[rev-vdW-DF2] niobium replacing one silicon atom 0.5 Å beneath the C54-phase TiSi₂(131) surface terminated by silicon and titanium, unit cell with a < b < c (remark: this method missed its lab check on pure metals): substitution energy (Nb taken from solid Nb, Si returned to solid Si) = 0.37 eV, segregation energy (from the like site 4.6 Å deep, negative if this site is favored) = -1.07 eV
[RPBE on rescaled rev-vdW-DF2 geometries] Rh substituting for one Al atom at a depth of 2.2 Å in Al/Rh-terminated RhAl(110) (remark: the same calculation in rev-vdW-DF2 missed its lab check on pure metals): substitution energy (Rh taken from solid Rh, Al returned to solid Al) = 2.87 eV, segregation energy (from the like site 4.3 Å deep, negative if this site is favored) = -0.09 eV
[BEEF-vdW on rescaled rev-vdW-DF2 geometries] Rh(110) slab with a single Nb-for-Rh substitution at 1.2 Å depth (remark: the same calculation in rev-vdW-DF2 missed its lab check on pure metals): substitution energy (Nb taken from solid Nb, Rh returned to solid Rh) = -2.09 eV, segregation energy (from the like site 5.2 Å deep, negative if this site is favored) = -0.19 eV
[RPBE on r2SCAN geometries] substitutional platinum on an titanium site in a-Ti₃₈B₂₅N₃₇, site-averaged (remark: not checked against measurements; a learned potential made the glass): substitution energy (against bulk Pt and bulk Ti) = 2.72 eV
[RPBE on rescaled rev-vdW-DF2 geometries] substitutional Pt at the Ti site 1.1 Å below the Si/Ti-terminated Ti₅Si₃(0001) surface (remark: the same calculation in rev-vdW-DF2 missed its lab check on pure metals): substitution energy (Pt taken from solid Pt, Ti returned to solid Ti) = -0.01 eV, segregation energy (from the like site 3.8 Å deep, negative if this site is favored) = -0.09 eV
[BEEF-vdW on rescaled rev-vdW-DF2 geometries] PtSi(011) slab with one Sc atom substituted at the Pt site 4.0 Å below its Si-terminated surface, indices refer to a cell with b < a < c (remark: the same calculation in rev-vdW-DF2 missed its lab check on pure metals): substitution energy (Sc taken from solid Sc, Pt returned to solid Pt) = 0.35 eV
[RPBE on rescaled rev-vdW-DF2 geometries] substitutional Sb at the Ru site 2.1 Å below the Al/Ru-terminated RuAl(110) surface (remark: the same calculation in rev-vdW-DF2 missed its lab check on pure metals): substitution energy (Sb taken from gaseous SbH3 minus 3/2 H2, Ru returned to solid Ru) = 0.19 eV, segregation energy (from the like site 4.2 Å deep, negative if this site is favored) = -0.56 eV
[PBEsol on r2SCAN geometries] substitutional rhenium on an nickel site in a-Ni₆₀Nb₄₀, site-averaged (remark: not checked against measurements; a learned potential made the glass; only 2 sites gave a value): substitution energy (against bulk Re and bulk Ni) = 0.85 eV
[RPBE on rescaled rev-vdW-DF2 geometries] S substituting for one N atom 2.4 Å below the N-terminated (101̄1) surface of TaN in the ε phase (remark: the same calculation in rev-vdW-DF2 missed its lab check on pure metals): substitution energy (S taken from gaseous H2S minus H2, N returned to gaseous NH3 minus 3/2 H2) = 2.58 eV, segregation energy (from the like site 4.8 Å deep, negative if this site is favored) = -0.12 eV
[r2SCAN+rVV10 on rescaled rev-vdW-DF2 geometries] arsenic incorporated at one Al lattice site 5.7 Å beneath the NiAl(100) surface (Al-terminated) (remark: the same calculation in rev-vdW-DF2 missed its lab check on pure metals; the clean slab may be magnetic; run without spin, though it may be magnetic): substitution energy (As taken from gaseous AsH3 minus 3/2 H2, Al returned to solid Al) = 1.21 eV
[RPBE on rescaled rev-vdW-DF2 geometries] Sn in place of one Si atom 3.4 Å below the Si/Ti-terminated TiSi(210) surface, axes b < c < a (remark: the same calculation in rev-vdW-DF2 missed its lab check on pure metals): substitution energy (Sn taken from solid α-Sn, Si returned to solid Si) = 2.15 eV, segregation energy (from the like site 5.0 Å deep, negative if this site is favored) = 0.11 eV
[r2SCAN+rVV10 on rescaled rev-vdW-DF2 geometries] silicon incorporated substitutionally at one lattice site 5.2 Å into ferromagnetic nickel from its (100) surface (remark: the same calculation in rev-vdW-DF2 missed its lab check on pure metals): substitution energy (Si taken from solid Si, Ni returned to ferromagnetic solid Ni) = -1.56 eV
[r2SCAN+rVV10 on rescaled rev-vdW-DF2 geometries] Zn-for-Ti substitution at one site 4.2 Å below the TiN(100) surface (remark: the same calculation in rev-vdW-DF2 missed its lab check on pure metals): substitution energy (Zn taken from solid Zn, Ti returned to solid Ti) = 3.99 eV
[RPBE on rescaled rev-vdW-DF2 geometries] Sb substituting for one Ni atom at a depth of 0.1 Å in Ni/Si-terminated NiSi(010), antimony atom shifts off its nominal site on relaxing, crystal axes b < a < c (remark: the same calculation in rev-vdW-DF2 missed its lab check on pure metals): substitution energy (Sb taken from gaseous SbH3 minus 3/2 H2, Ni returned to ferromagnetic solid Ni) = -0.73 eV, segregation energy (from the like site 5.0 Å deep, negative if this site is favored) = -4.11 eV
[PBEsol on r2SCAN geometries] substitutional tantalum on an niobium site in a-Ni₆₀Nb₄₀, site-averaged (remark: not checked against measurements; a learned potential made the glass; only 2 sites gave a value): substitution energy (against bulk Ta and bulk Nb) = -0.08 eV
[r²SCAN] substitutional lanthanum on an tantalum site in a-Ni₅₀Ta₅₀, site-averaged (remark: not checked against measurements; a learned potential made the glass; only 2 sites gave a value): substitution energy (against bulk La and bulk Ta) = 2.70 eV
[rev-vdW-DF2] Al₃Ta(110) slab with one Pd atom substituted at the Ta site 1.3 Å below its Al-terminated surface (remark: this method missed its lab check on pure metals): substitution energy (Pd taken from solid Pd, Ta returned to solid Ta) = 0.05 eV, segregation energy (from the like site 4.0 Å deep, negative if this site is favored) = 0.06 eV
[PBEsol on r2SCAN geometries] substitutional hafnium on an nickel site in a-Ni₅₅W₄₅, site-averaged (remark: not checked against measurements; a learned potential made the glass): substitution energy (against bulk Hf and bulk Ni) = 0.38 eV
[BEEF-vdW on rescaled rev-vdW-DF2 geometries] In substituting for one Co atom in the top layer of Co/Si-terminated CoSi₂(110), In displaced from the lattice site after relaxation (remark: the same calculation in rev-vdW-DF2 missed its lab check on pure metals): substitution energy (In taken from gaseous InH3 minus 3/2 H2, Co returned to ferromagnetic solid Co) = -1.29 eV, segregation energy (from the like site 3.8 Å deep, negative if this site is favored) = -3.17 eV
[BEEF-vdW on rescaled rev-vdW-DF2 geometries] substitutional Zr at a lattice site 0.8 Å below the stepped Ru(101̄5) surface (remark: the same calculation in rev-vdW-DF2 missed its lab check on pure metals): substitution energy (Zr taken from solid Zr, Ru returned to solid Ru) = -1.66 eV, segregation energy (from the like site 3.9 Å deep, negative if this site is favored) = -0.98 eV
[RPBE on r2SCAN geometries] substitutional potassium on an tantalum site in a-Ta₅₀N₃₂O₁₈, site-averaged (remark: not checked against measurements; a learned potential made the glass): substitution energy (against bulk K and bulk Ta) = 3.42 eV
[r²SCAN] substitutional germanium on an titanium site in a-Ti₃₅Al₁₅N₅₀, site-averaged (remark: not checked against measurements; a learned potential made the glass): substitution energy (against bulk Ge and bulk Ti) = 3.92 eV
[RPBE on rescaled rev-vdW-DF2 geometries] Sb in place of one Mo atom 1.4 Å below the Mo(100) surface (remark: the same calculation in rev-vdW-DF2 missed its lab check on pure metals): substitution energy (Sb taken from gaseous SbH3 minus 3/2 H2, Mo returned to solid Mo) = -0.26 eV, segregation energy (from the like site 4.6 Å deep, negative if this site is favored) = -0.46 eV
[PBEsol on r2SCAN geometries] substitutional tantalum on an tungsten site in a-W₃₆Si₁₄N₅₀, site-averaged (remark: not checked against measurements; a learned potential made the glass): substitution energy (against bulk Ta and bulk W) = -1.15 eV